DFT results

1. methylated amorphous SiO2 (a model of SiOCH), with 2.8 Si-CH3 and 1.4 OH per nm², reaction Ru(tmm)(CO)3 → Ru(tmm)(CO)2* + CO (Ru(tmm)(CO)3 = tricarbonyl(trimethylenemethane)ruthenium), 1.45 nm² cell, gas at 10 Pa: transition-state theory on rev-vdW-DF2//r²SCAN+rVV10 (remark: this method missed its lab check on sticking probabilities; one patch of a glass that a learned potential made; the slab may have a lower form; with estimated vibrations) log10 of the rate constant of the reaction from the adsorbed state in s⁻¹ (250 °C) -3.7